Simulation summary

GaBSb2 (P-6m2)
functional: PET-OMat-S (machine-learned potential)
remark: doubtful: it includes the strain energy of another functional's geometry
ΔHf: 0.78 eV atom⁻¹